{"formula": "H-transfer step from adsorbed RuH(PF2)2(PF3)2 to the Ru(0001) surface, RuH(PF2)2(PF3)2* → Ru(PF2)2(PF3)2* + H*", "xc": "optB88-vdW//rev-vdW-DF2", "remark": "the same calculation in rev-vdW-DF2 missed its lab check; a bond is so stretched that an adsorbate may be little more than its pieces", "activation barrier from the adsorbed reactant [eV]": 0.06}
{"formula": "Br-transfer step from adsorbed BHBr2 to the Mo(110) surface, BHBr2* → BHBr* + Br*", "xc": "RPBE//rev-vdW-DF2", "remark": "the saddle is mainly another motion than the bond's breaking", "activation barrier from the adsorbed reactant [eV]": 0.03, "energy of the transition state relative to the gas-phase reactant [eV]": -1.71}
{"formula": "3C-SiC", "case": "substitutional nickel impurity at the silicon site (Ni_Si), q = -1, 3 unpaired spins", "xc": "PBEsol", "remark": "its small supercell probably lowers the symmetry; from a small supercell, whose images affect the defect strongly", "distance from Ni to C (the 4 nearest C) [Å]": 1.96, "stretching force constant between Ni and C (the 4 nearest C) [eV/Å²]": 6.4}
{"formula": "2H-MoSe2", "case": "substitutional zinc impurity at the molybdenum site (Zn_Mo)", "xc": "DD-RSH-CAM", "lowest stable charge [e]": -2}
{"formula": "amorphous In-Ga-Zn oxide (In:Ga:Zn = 2:1:1)", "case": "O atom (bonded to 2 In and 1 Ga; to 3 In and 1 Ga without the defect; 3.88 Å from the defect) at an O vacancy (charge +2; the missing O was bonded to 2 In and 1 Ga; nearest metals In at 2.3 Å, Ga at 2.4 Å, In at 2.4 Å, In at 2.7 Å and Ga at 3.5 Å)", "xc": "r2SCAN", "remark": "such values missed their lab check; a learned potential made the glass; includes a lasting rearrangement of the glass; the sign means little, as η is near 1", "quadrupole coupling C_Q of ¹⁷O [MHz]": 4.94, "field-gradient asymmetry η": 0.97}
{"formula": "ZrCpCl adsorbed on Si-terminated ZrSi2(021) (axes c < a < b)", "xc": "RPBE//rev-vdW-DF2", "remark": "the same calculation in rev-vdW-DF2 missed its lab check", "formation energy (against Zr(s), CH4(g), HCl(g) and H2(g)) [eV]": 2.97}
{"formula": "NH2/NH-terminated amorphous Si3N4 (4.3 NH2/nm², 4.3 NH/nm²)", "case": "reaction Ru(tmm)(CO)3 → Ru(tmm)(CO)2* + CO (Ru(tmm)(CO)3 = tricarbonyl(trimethylenemethane)ruthenium) at a full inhibitor layer of butyltrihydroxysilane (bound by Si(nBu)(OH)3 + NH2* → SiC4H11O3* + NH3; 3.4 per nm²), 1.16 nm² supercell, gas pressure 10 Pa", "xc": "transition-state theory on ωB97M-V//r²SCAN+rVV10", "remark": "not checked against measurements; from a constrained structure, not a true saddle; its edge-sharing tetrahedra may be unusually reactive; one patch of a glass that a learned potential made; the slab has a lower form; with estimated vibrations", "log10 of the rate constant of the reaction from the adsorbed state in s⁻¹ (250 °C)": -25.6}
{"formula": "O_i defect in amorphous In-Ga oxide, cation ratio In:Ga = 1:5", "case": "site geometry at q = 0: peroxide, O(1)–Ga 1.99, 2.07 Å, O(2)–Ga 1.88, 2.34 Å, EF = EC, ½O2 reference", "xc": "HSE06 (relaxed in HSE06)", "remark": "a learned potential made the glass; not checked against measurements, and a related check on crystals missed; one site in one model", "formation energy (charge 0) [eV]": 1.07, "formation energy (charge -2) [eV]": -2.88}
{"formula": "a-HfO2 with a surface OH coverage of 6.7 per nm²", "case": "reaction O-H* + HfCp(NMe2)3 → O-Hf(C5H5)(NMe2)2* + HNMe2 (HfCp(NMe2)3 = (cyclopentadienyl)tris(dimethylamido)hafnium) at a full inhibitor layer of hexafluoroacetylacetone (enol) (bound by Hhfac + OH* → C5HO2F6* + H2O; 2.5 per nm²), less one molecule per cell,, A = 1.19 nm² per cell", "xc": "optB88-vdW//r²SCAN+rVV10", "remark": "not checked against measurements; from a constrained structure, not a true saddle; one patch of a glass that a learned potential made; the reference layer relaxed to a lower form", "transition-state energy (relative to the separated reactants) [eV]": -0.29, "activation barrier (from the adsorbed state) [eV]": 1.03, "shift of the transition-state energy by the inhibitor (inhibited less uninhibited surface, each at its best site) [eV]": 1.45}
{"formula": "additional Mg atom in F-doped silica glass (SiOF) with 7% F", "case": "total charge +1, EF halfway between the band edges, sample mean over cells with the metal at each cell's lowest-energy site", "xc": "HSE06 on r²SCAN geometries", "remark": "not checked against measurements; the glass is a bond-switching model", "solution energy (against a free Mg atom) [eV]": -1.05}
{"formula": "gas-phase reaction GeCl3(NiPr2) → GeCl3 + NiPr2", "xc": "CCSD(T)//PBE0-D3(BJ)", "remark": "not checked against measurements", "bond dissociation enthalpy at 298 K [kJ/mol]": 308.6}
{"formula": "H3PO4 attack on a GaCl2(H2O)-AsH2 cluster representing GaAs with Ga–As bond rupture in aqueous medium", "case": "extra explicit H2O: 3, etchant: 1 mol/L, path: alternative to lowest found, mechanism: metal binds incoming group first", "xc": "LC-ωPBE-D3(BJ)/SMD//B3LYP-D4", "remark": "this method missed its lab check; the metal has fewer neighbors than in many solids, so may react far more easily than its film; the metal may hold too few waters; ωB97M-V's barriers on metals are below measured ones", "Gibbs energy barrier at 25 °C (largest rise from the reactants or any minimum reached first) [kJ/mol]": 44.0}